- hexagonal ordered Si$_{0.5}$Sn$_{0.5}$ (P6$_3$/mmc): PET-OMAD-S (machine-learned potential) bulk elastic modulus 57 GPa